Task: estimate the r2SCAN result for the (001) facet of Ca-Cu-In compound CaCu2In (Pmma) (thickness t = 7.2 Å).
Answer: γ_surf 0.69 J/m²

Task: estimate the MACE-MPA-0 (machine-learned potential) result for CaMgCu (Pbcm).
Answer: bulk modulus B 35 GPa

Q: What does HSE06 give for Cu2Co2TiSnSe8 (C2/m) (remark: doubtful: the cell and its end members may not have kept one structure)?
A: The ΔE_mix vs. Imma CuCoSnSe4 and Imma CuCoTiSe4 is 8.982 meV per atom.

Q: What does PBEsol give for Be2Cd2SnPb3As8 (C2)?
A: The average DOS within approximately ±0.4 eV of the Fermi level is 0.142 states/eV per atom and the ΔE_mix vs. I-4 BeCdSn2As4 and I-4 BeCdPb2As4 is -1.948 meV per atom.

Q: What does PBEsol give for a Sn_Cd center in CdCN2 (R-3m) (on 1 of 8 sublattice sites)?
A: The substitution energy is 0.63 eV.

Task: estimate the N12 result for the (100) facet of Ti-Co-Al compound Ti2Co3Al (Cmmm) (thickness t = 8.2 Å).
Answer: electron work function 4.24 eV

Task: estimate the HSE06 result for the Hf-Ni-Zn-Ga compound Hf2Ni4ZnGa (P-3m1).
Answer: average DOS within approximately ±0.2 eV of the Fermi level 0.515 states/eV per atom

Q: What does PBEsol give for a Mn_Bi center (5-fold site) in barium silver bismuth antimonide Ba2Ag4Bi3Sb (C222) (on 1 of 9 sublattice sites)?
A: The cell parameter a is 6.916 Å, the lattice parameter b is 6.881 Å, the cell parameter along the c axis is 11.52 Å, the mean distance between the dopant and its 5 nearest neighbours is 2.634 Å and the volume change per atom is -1.489 %.